Simulation summary

r2SCAN gives Zr<sub>5</sub>Ir<sub>6</sub>In (Immm, #71) an indium 5p occupation number per atom of 2.4 and an occupied In 5p band centre relative to E<sub>F</sub> of -4.02 eV. r2SCAN gives Hf<sub>4</sub>GaC<sub>2</sub>S (P-6m2, #187) a carbon 2p occupation number per atom of 3.3, an occupied C 2p band centre relative to E<sub>F</sub> of -3.74 eV, a sulfur 3p occupation number per atom of 4.6 and an occupied S 3p band centre relative to E<sub>F</sub> of -5.46 eV. r²SCAN+rVV10 predicts that CaSe<sub>2</sub> (Pa-3, #205) has a selenium 4p occupation number per atom of 4.8 and a DOS-weighted average of E − E<sub>VBM</sub> over occupied Se 4p states of -1.85 eV. r2SCAN gives wadsleyite (magnesium orthosilicate) a silicon 3p occupation number per atom of 0.9, a DOS-weighted average of E − E<sub>VBM</sub> over occupied Si 3p states of -4.55 eV, an oxygen 2p occupation number per atom of 5.3 and a DOS-weighted average of E − E<sub>VBM</sub> over occupied O 2p states of -2.59 eV. r2SCAN predicts that YPd<sub>2</sub>ZnGa<sub>2</sub> (P-3m1, #164) has an yttrium 4d occupation number per atom of 2.0, an occupied Y 4d band centre relative to E<sub>F</sub> of -2.27 eV, a palladium 4d occupation number per atom of 9.3, an occupied Pd 4d band centre relative to E<sub>F</sub> of -3.58 eV, a zinc 3d occupation number per atom of 10 and an occupied Zn 3d band centre relative to E<sub>F</sub> of -7.60 eV. r2SCAN predicts that Co<sub>2</sub>GeP (P2<sub>1</sub>/c, #14) has a cobalt 3d occupation number per atom of 8.0, an occupied Co 3d band centre relative to E<sub>F</sub> of -2.29 eV, a germanium 4s occupation number per atom of 1.5, an occupied Ge 4s band centre relative to E<sub>F</sub> of -9.19 eV, a germanium 4p occupation number per atom of 2.8 and an occupied Ge 4p band centre relative to E<sub>F</sub> of -4.26 eV. r²SCAN+rVV10 predicts that K<sub>2</sub>UPuS<sub>4</sub> (P2/m, #10) has a potassium 3p occupation number per atom of 6.0, an occupied K 3p band centre relative to E<sub>F</sub> of -15.00 eV, a uranium 6d occupation number per atom of 2.1, a uranium 5f occupation number per atom of 3.1, an occupied U 5f band centre relative to E<sub>F</sub> of -0.70 eV and a plutonium 6d occupation number per atom of 2.0. r2SCAN predicts that Nb<sub>12</sub>Pt<sub>3</sub>In (Pmmm, #47) has an indium 5p occupation number per atom of 2.3 and an occupied In 5p band centre relative to E<sub>F</sub> of -2.88 eV. r²SCAN+rVV10 predicts that Rb3Mg2NpSe6 (C2/m) has a rubidium 4p occupation number per atom of 6.0, a DOS-weighted average of E − E<sub>VBM</sub> over occupied Rb 4p states of -10.64 eV, a neptunium 6d occupation number per atom of 2.5, a neptunium 5f occupation number per atom of 3.9, a DOS-weighted average of E − E<sub>VBM</sub> over occupied Np 5f states of -0.80 eV and a selenium 4p occupation number per atom of 4.9. r2SCAN gives RbHgClF<sub>2</sub> (P4/mmm, #123) a fluorine 2p occupation number per atom of 5.7 and a DOS-weighted average of E − E<sub>VBM</sub> over occupied F 2p states of -2.59 eV. r²SCAN+rVV10 predicts that C<sub>3</sub>H<sub>16</sub>N<sub>2</sub>O<sub>8</sub>P<sub>2</sub> (C2/c, #15) has an oxygen 2p occupation number per atom of 5.0, a DOS-weighted average of E − E<sub>VBM</sub> over occupied O 2p states of -2.60 eV, a nitrogen 2p occupation number per atom of 4.0 and a DOS-weighted average of E − E<sub>VBM</sub> over occupied N 2p states of -6.34 eV. r2SCAN predicts that Ti<sub>2</sub>Pd<sub>8</sub>Sb (C2/m, #12) has an antimony 5p occupation number per atom of 3.3 and an occupied Sb 5p band centre relative to E<sub>F</sub> of -4.41 eV.